Task: estimate the DFT (r2SCAN) result for KReF8 (space group P4/nmm).
Answer: E_form -2.47 eV per atom

Q: What does r²SCAN+rVV10 give for monoclinic NbTe2 (space group C2/m) (at 600 K) (remark: metallic, and in good metals electrons carry most of the heat; by PBEsol + spin-orbit coupling, their part is 7.5 W/(m K) at 300 K; the lattice part leaves out scattering by electrons, so may be too high)?
A: The lattice thermal conductivity along the a axis is 1.4 W/(m K), the κ_lat (b axis) is 3.2 W/(m K) and the κph ∥ c is 1.9 W/(m K).